Simulation summary

Calculations on Fe7WNi2 (Amm2) with PBEsol yield a mean separation ⟨d⟩ between tungsten and its 8 closest neighbors of 2.475 Å.